Calculated properties

When the surface step NH3* + I* → NH2* + HI* on an Mo(321) slab carrying 6.3 preadsorbed I atoms per nm² (slab area 1.11 × 10⁻¹⁴ cm² per cell) is calculated with RPBE//rev-vdW-DF2 (remark: an adsorbed state may be short-lived), the reverse activation barrier from the separately adsorbed products is 0.58 eV. When gaseous BH2(OtBu) (name: (tert-butoxy)borane) is calculated with binary-encounter-Bethe (BEB) theory on G0W0 levels//ωB97X-D3(BJ) (remark: not checked against measurements), the 12 eV total electron ionisation (EI) cross-section is 0.135 Å², the 15 eV total electron ionisation (EI) cross-section is 1.28 Å², the 20 eV total electron ionisation (EI) cross-section is 4.71 Å², the 30 eV total electron ionisation (EI) cross-section is 9.96 Å², the 50 eV total electron ionisation (EI) cross-section is 14.4 Å² and the 70 eV total electron ionisation (EI) cross-section is 15.4 Å². We ran HSE06 on the sulfur-copper pair (SO–CuZn) in zincite (ZnO) (charge +2, spin 1/2, about C1 symmetry, nucleus: Zn with 4 O at 1.91 to 2.03 Å and 1 Cu at 2.59 Å, 2.59 Å from the atom with the most spin) (remark: the isotropic part lacks core polarization) and found that its ⁶⁷Zn isotropic hyperfine interaction A_iso is -7.26 MHz and its Zn-67 anisotropic HFCC A_dip (A∥ = A_iso + 2A_dip) is 0.82 MHz. We ran PBEsol ΔSCF on r2SCAN+rVV10 geometries on a surface Cu atom (bonded to 9 Cu, and to O of the adsorbate; 0.1 Å above the adsorbate-free surface's top heavy atom; one of 2 alike) beside intact adsorbed Ti(OMe)4 on clean Cu(111) (adsorbate coverage of 1.14 per nm²) (remark: its lab check passed, but had no case like this) and found that its binding energy of the Cu 2p3/2 photoemission line (zero at the Fermi level, calibrated using one measured line) is 932.53 eV and its ΔBE(Cu 2p3/2) vs. the substrate peak is -0.28 eV. We ran r2SCAN on HSE06 geometries on Ba on Hf's site next to S on O's site in monoclinic HfO2 [P21/c] (charge +1, spin 1/2, on the O site with 3 Hf at a mean 2.08 Å, about C1 symmetry, nucleus: Hf with 6 O at 2.02 to 2.22 Å and 1 S at 2.48 Å, 2.48 Å from the atom with the most spin) (remark: this charge is never the stable one) and found that its net spin within the atom's Voronoi cell is 0.003 electrons. When the vacancy-germanium pair (VO–GeAl) in α-Al2O3 (net magnetization 0 μB (q = -1), 1 μB (q = -2)) is calculated with r2SCAN (remark: this method missed its lab check), the (-/2-) charge transition level above the VBM is 5.80 eV and the (-/2-) charge transition level below the CBM is 1.35 eV. When cubic CdTe [F-43m] (under [210] uniaxial tensile stress) is calculated with r2SCAN, the shortest Cd–Te bond length at peak stress among bonds present in the unstrained crystal is 2.82 angstrom and the d_max(Cd–Te) at peak stress over pairs that are neighbors at zero strain is 3.06 angstrom. We ran r2SCAN on a free-standing wire, 0.57 nm across and running along [111], of cubic OsAl [Pm-3m] (10-atom Al5Os5 repeat unit, axial transport at 300 K) (remark: not checked against measurements; partly reconstructed from the ideal cut; magnetic here, unlike the bulk, perhaps spuriously; functionals differ widely on its moments) and found that its Sharvin conductance is 2.01 G₀, its ballistic conductance per unit cross-sectional area is 0.600 ×10¹⁵ S/m², its specific ballistic conductance (G/A) divided by its bulk value is 0.435, its σ/σ_bulk in the constant relaxation time approximation with τ = τ_bulk is 0.234 and its percentage of ballistic conductance carried by majority-spin electrons is 50 %. When an N dangling bond (backed by two Si) near the interface of SiO2 on Si3N4 (model 2) (2.9 angstroms inside the Si3N4 (amorphous) from interface 2) is calculated with TASK (remark: one site in one model; shallow levels aren't counted), the stable charge state at the a-Si3N4 VBM is 0.00 e and the defect charge state with the Fermi level at the conduction band edge of amorphous Si3N4 is -1 e. We ran r2SCAN+rVV10 on a shorted thin-film capacitor of wurtzite-structured Al0.67Sc0.33N(0001) with Ti-terminated TiN(111) as top and bottom electrodes (8 cation planes thick, ordered alloy with zigzag chains of the rarer cation, rock-salt TiN strained to fit the film, abrupt single-domain model, with Sc in place of all the outermost cations at its top interface, polarized away from the top interface, at the interface that the polarization points away from) (remark: not checked against measurements; the electrode is strained by up to 5.6%; the film reconstructed here) and found that its distance along the interface normal from the film's last cations to the 1st electrode layer is 2.62 angstrom, its rumpling of the electrode's first atomic plane is 0.01 angstrom, its area-normalized Bader charge of the adjacent half-electrode is 7.98 e/nm², its mean Bader charge on the outermost nitrogen atoms of the film is -1.85 e and its height of the film's outermost N atom relative to its last cation plane is 1.18 angstrom. We ran G0W0@ωB97X-D3(BJ)//ωB97X-D3(BJ) on gaseous WF5(SMe) (name: pentafluoro(methanethiolato)tungsten) (remark: not checked against measurements) and found that its vertical ionization energy from occupied level 1 (counted from the HOMO, degenerate levels as one) is 10.5 eV, its vertical ionization energy from occupied level 2 (counted from the HOMO, degenerate levels as one) is 11.5 eV, its vertical ionization energy from occupied level 3 (counted from the HOMO, degenerate levels as one) is 13.7 eV, its vertical ionization energy from occupied level 4 (counted from the HOMO, degenerate levels as one) is 14.5 eV, its vertical ionization energy from occupied level 5 (counted from the HOMO, degenerate levels as one) is 14.8 eV and its vertical ionization energy from occupied level 6 (counted from the HOMO, degenerate levels as one) is 14.9 eV. When the zirconium-boron pair (ZrSi–BSi) in alpha-quartz SiO2 (charge 0, spin 1/2, about C1 symmetry, nucleus: Zr with 5 O at 1.91 to 2.84 Å, part of the defect, 2.06 Å from the atom with the most spin) is calculated with r2SCAN on HSE06 geometries, the ⁹¹Zr quadrupole coupling constant C_Q is 34.1 MHz and the net spin within the atom's Voronoi cell is 0.001 electrons. When the O interstitial at the SiO2/Si0.75Ge0.25(001) interface (Si0.75Ge0.25 strained to Si) (on the amorphous SiO2 side of interface 1 at 1.9 Å, 1 Ge + 2 Si neighbours in the +1 state and 2 Si in the -2 state) is calculated with TASK (remark: one site in one model; one charge is only metastable; the same calculation in HSE06 missed its lab check), the defect transition level (0/-1) above E_V of Si0.75Ge0.25 is 1.86 eV. When monolayer CuLaP2Se6 in the CuInP2S6 structure (antipolar, alternating rows of cells oppositely polarized, at the polar structure's cell) is calculated with r2SCAN+rVV10 (remark: not checked against measurements), the total energy minus that of the polar form is -193.50 meV per 10-atom cell. We ran r2SCAN-D4/SMD//B3LYP-D4 on aqueous acid attack by H3O⁺ on cluster-modeled Ga2O3 (Ga(OH)F(H2O)-OGa(OH)2(H2O)) with hydrolytic Ga-O bond rupture (3 extra explicit H2O, [etchant] = 1 M, hydrolysis pathway) (remark: this method missed its lab check; the metal has fewer neighbors than in many solids, so may react far more easily than its film; the metal may hold too few waters; ωB97M-V's barriers on metals are below measured ones; forms with a further bridge, which can be much lower, were left out) and found that its largest free energy barrier at 25 °C measured from the reactants or any preceding minimum is 48.7 kJ/mol and its log10 of the pseudo-first-order Eyring rate constant per bond in s⁻¹ at 25 °C and 1 mol/L etchant is 4.3. We ran r2SCAN on an O atom (bonded to 1 In and 3 Ga; to 1 In and 2 Ga without the defect; 2.65 Å from the defect) at an O vacancy holding one H (charge -1; as H on metal; the missing O was bonded to 4 Ga; nearest metals Ga at 1.4 Å, Ga at 1.8 Å, Ga at 2.3 Å, Ga at 2.5 Å and Ga at 3.3 Å) in amorphous indium gallium oxide with an atomic In:Ga ratio of 1:5 (remark: such values missed their lab check; a learned potential made the glass; it may ionize in a larger cell; metals trap two of the electrons, and in HSE06 such forms are almost never as stable as charge +1) and found that its ¹⁷O quadrupole coupling constant (C_Q) is 3.15 MHz and its quadrupolar asymmetry is 0.60. We ran r2SCAN ΔSCF on r2SCAN+rVV10 geometries on a Co atom (bonded to 4 C and Co) of intact adsorbed dicobalt hexacarbonyl tert-butylacetylene on clean NiSi(010) (Pnma setting, b the shortest axis) (adsorbate coverage of 0.44 per nm²) (remark: its lab check passed, but had no case like this; the thin slab distorts; the surface is metastable, as it has a lower form; partly dissociated, with a bond stretched by over 18%; its calibration, in a metal, may not carry over; a bond of the surface opens; less sure for a transition metal in a compound) and found that its binding energy of the Co 2p3/2 photoemission line (zero at the Fermi level, calibrated using one measured line) is 779.78 eV. We ran HSE06 ΔSCF on r2SCAN geometries on the silicon-oxygen pair (SiGa–OP) in zincblende GaP (charge 0, atom: Ga with 1 O at 1.97 Å and 3 P at 2.33 to 2.45 Å, 2.0 Å from the defect) (remark: such values missed their lab check, which had only other elements; one k-point can split like atoms by about 0.3 eV) and found that its ΔBE(Ga 2p) vs. defect-free bulk is 0.40 eV. We ran harmonic transition-state theory on rev-vdW-DF2 on the reaction Si3H8* → SiH3SiHSiH3* + H* on Si-terminated tetragonal WSi2(112) precovered with 14.5 F per nm² (1.24 nm² cell) (remark: this method missed its lab check on clean surfaces' barriers; the surface itself rearranges; the layer rearranges into a lower form than its reference; the layer has a lower arrangement that the search missed; counts from the reactant's rearranged layer; the top may be too high, as its layer is in a higher form than the reactant's; may include a further rebuilding of the surface) and found that its log10(k_f/s⁻¹) at 200 °C is 4.6, its log10(k_f/s⁻¹) at 300 °C is 5.9 and its log10(k_f/s⁻¹) at 400 °C is 6.7. When an O atom (bonded to 1 In and 2 Ga; 2.97 Å from the defect) at interstitial H (charge +1; as a hydroxyl; nearest metals Ga at 2.4 Å, Ga at 2.4 Å, Ga at 3.0 Å, Ga at 3.1 Å and In at 3.4 Å) in amorphous indium gallium oxide with an atomic In:Ga ratio of 1:2 is calculated with HSE06 on r2SCAN geometries (remark: such values missed their lab check; a learned potential made the glass), the ¹⁷O quadrupole coupling constant (C_Q) is 4.79 MHz. When rutile-structured TiO2 with W-for-Ti and N-for-O substitutions (1 and 2, respectively, per 16-f.u. supercell) (putative ground state (lowest found), stress-free, Fmm2, axes of the ideal rutile cell, a ≤ b) is calculated with PBEsol (remark: not checked against measurements; undoped rutile TiO2 comes out much too soft; includes local shifts around the defects), the average polar displacement of Ti along a is 0.000 angstrom, the average polar displacement of Ti along b is 0.000 angstrom and the average c-axis polar displacement of titanium atoms is 0.080 angstrom. We ran HSE06 on r2SCAN+rVV10 geometries on HfO2 in the antipolar orthorhombic Pbca structure with a non-compensated O vacancy content of 3.12% (per O site) (in its most stable orientation for a coherent match to the (111) plane of the polar polymorph under +2% biaxial strain, Hf32O62 supercell) (remark: not checked against measurements) and found that its computed bandgap (counting any defect levels) is 2.14 eV. We ran ωB97M-V/SMD//B3LYP-D4 on the first transition state in the aqueous cleavage of the Si-N bond of Si(NH2)F2-NHSiH3 (a cluster model of silicon nitride) by H3PO4 with H3O⁺ (3 further explicit waters, etchant at 1 mol/L, its parts already together, associative path; at this point: Si-O forms) (remark: the vibrations don't confirm a saddle) and found that its Wiberg bond index of the Si–N bond to the leaving group is 0.90, its partial charge on the central Si from IAO population analysis is 2.02 e and its IAO charge on the leaving N is -1.21 e. When a platinum-for-aluminum substitution (PtAl) in cubic ordered AlSb0.75As0.25 [P-43m] (alloy with an ordered atomic arrangement) is calculated with HSE06 (remark: spin-orbit coupling matters here, and is left out; less sure for a partly filled d or f shell; a charge may not be stable), the (-/2-) charge transition level above the VBM is 1.40 eV and the (-/2-) charge transition level below the CBM is 0.02 eV. We ran r2SCAN ΔSCF on r2SCAN+rVV10 geometries on a C atom (bonded to H, N and C; one of 2 alike) of intact adsorbed pyridine on fluorine-terminated silicon (111) with one fluorine atom on each outermost silicon atom (adsorbate coverage of 0.87 per nm²) (remark: not checked against measurements; an idealized termination; less sure, as electrons probably drifted into a level that the hole pulls down) and found that its C 1s XPS binding-energy shift relative to C bonded to H, N and C in gaseous C5H5N is 1.11 eV and its final-state (screening) part of the C 1s shift (relative to C bonded to H, N and C in gaseous pyridine) is -1.92 eV. When Co3 cluster adsorbed on clean AlN(10-10) (most favorable adsorption geometry found, cluster unreacted with the surface) is calculated with r2SCAN+rVV10 (remark: this method missed its lab check; the reference is hcp Co, though this method puts fcc lower), the E/atom above the bulk metal is 1.54 eV. We ran rev-vdW-DF2 on the RhCl(PF3)2 + Al → Rh(PF3)2 + AlCl reaction with all species adsorbed on Rh(100) (remark: this method puts whole depositions too far uphill; a bond is so stretched that an adsorbate may be little more than its pieces; a ligand is bound by another atom than usual) and found that its energy change of the surface reaction, each species adsorbed on its own is -0.43 eV. When an O atom (bonded to 1 In and 3 Zn; 3.45 Å from the defect) at an O vacancy holding one H (charge +1; as H on metal; the missing O was bonded to 3 In and 1 Zn; nearest metals In at 2.2 Å, In at 2.3 Å, Zn at 2.7 Å, In at 2.7 Å and Zn at 3.6 Å) in amorphous 10:1:1 indium-gallium-zinc oxide is calculated with r2SCAN (remark: such values missed their lab check; a learned potential made the glass), the ¹⁷O quadrupole coupling constant (C_Q) is -2.52 MHz and the quadrupolar asymmetry is 0.48. When a shorted capacitor of polar (Pca21) Hf0.5Zr0.5O2 (001) between Au(111) electrodes (8 cation planes thick, ordered alloy, fcc Au strained to fit the film, abrupt single-domain model, polarization counted from cubic fluorite, polarized from bottom to top, with one O moved from the film's outermost layer into the electrode at the bottom interface, one per 79 Å², neutral cell) is calculated with r2SCAN+rVV10 (remark: not checked against measurements; an electrode reconstructed), the net electrons gained by the bottom electrode's host atoms from the defect (QTAIM) is -0.14, the number of electrons donated by the defect to the top electrode's own atoms (Bader analysis) is 0.36, the Bader charge of the displaced O is -0.84 e and the distance of the displaced O past the first metallic plane of the electrode is 1.17 angstrom. When the selenium-cadmium pair (SeP–CdIn) in zincblende InP [F-43m] (charge 0, atom: Cd with 3 P at 2.52 Å and 1 Se at 2.77 Å, part of the defect) is calculated with r2SCAN ΔSCF (remark: such values missed their lab check, which had only other elements; one k-point can split like atoms by about 0.3 eV), the Cd 3d XPS chemical shift vs. Cd on the In site (q = -1) is 0.50 eV, the initial-state component of the Cd 3d XPS chemical shift, referenced to cadmium substituting for indium in the -1 charge state is 0.43 eV and the final-state relaxation contribution to the Cd 3d BE shift (reference: Cd on the In sublattice at charge -1) is 0.07 eV. When the reaction O-H* + AlMe3 → O-AlMe2* + CH4 (first ligand exchange) on hydroxylated bixbyite Y2O3(111), with 3.1 bridging OH per nm² (1.94 nm² cell) is calculated with transition-state theory on rev-vdW-DF2//r2SCAN+rVV10 (remark: r2SCAN+rVV10 missed its lab check on barriers; a lower path may exist), the log₁₀ of the first-order rate constant for reaction from the adsorbed state, in s⁻¹, at 100 °C is -2.8, the log₁₀ of the first-order rate constant for reaction from the adsorbed state, in s⁻¹, at 200 °C is 0.5, the log₁₀ of the first-order rate constant for reaction from the adsorbed state, in s⁻¹, at 300 °C is 2.6 and the log₁₀ of the first-order rate constant for reaction from the adsorbed state, in s⁻¹, at 400 °C is 4.1. We ran B3LYP-D4/C-PCM on the second transition state in the aqueous cleavage of the Si-N bond of Si(OSiH3)3-NHSiH3 (a cluster model of silicon oxynitride) by HO2⁻ (keeping its O-O bond) (3 further explicit waters, etchant at 1 mol/L, associative path; at this point: H transfer) and found that its Si(central)–N(leaving) bond length is 1.888 angstrom and its magnitude of the imaginary frequency ν‡ is 933 cm-1.